Simulation summary

MgLa2O4 in Cmce, on the lattice of MgIn2O4 by HSE06+BSE → refractive index at 589 nm with excitons 2.107
C₁₀H₁₄O₄Pt in P1̄, #2 by HSE06+D3(BJ) → calculated smallest direct gap 3.754 eV
Ba₂FePbO₆ in Fm3̄m, #225, at 3 GPa by PBEsol+U (remark: not the ground state) → volume 13.5 Å³ per atom
Ca₄Sn₂S₃O₅ in Pm, #6, +1% biaxial strain in the (001) plane, other dimensions held by PBE0-1/3 → calculated smallest direct gap 3.148 eV
MoBO₄ in I4̄, #82 by DFT (r2SCAN) → magnetic moment 0.17 μB per atom
Nb6MoRh in Pmmm by DFT (r2SCAN) → calculated band gap 0.00 eV
MnCo2Sn in Fm-3m, +1.5% biaxial strain in the (111) plane by TM → density of states within about 0.2 eV of the Fermi level 0.356 states/eV per atom, mean Fermi velocity 5.058 10⁵ m/s, spin polarisation near the Fermi level 75.43 %, largest spin moment on one atom 3.189 μB; vs observed: unstrained MnCo2Sn (L2_1, Fm-3m): ordered moment 3.6 μB (for Mn)
Ir₄Co₅Ni in P6̄m2, #187 by MACE-MPA-0 (machine-learned potential) → lowest optical phonon at the zone centre (negative if imaginary) 31.87 cm⁻¹